Q: What does DFT (LDA) give for trigonal CsCrSO6 (P312, trigonal) (lattice fixed to that of CsMoSO6)?
A: The highest spin magnetic moment among all atomic sites is 1.044 μB.

Task: estimate the DFT-PBEsol result for trigonal LaIrNbO6 (P-31c, trigonal).
Answer: highest spin magnetic moment among all atomic sites 0.605 μB

Task: estimate the LDA+U result for rhombohedral ScBi2FeO6 (R-3, rhombohedral).
Answer: highest spin magnetic moment among all atomic sites 4.166 μB

Task: estimate the DFT-PBEsol result for tetragonal TiCo2 (I41/amd, tetragonal) (remark: doubtful).
Answer: highest spin magnetic moment among all atomic sites 0.106 μB